compound & space group & functional & calculated band gap Eg [eV] \\
\hline
MgSc2Al & Fm-3m & WC & 0.00 \\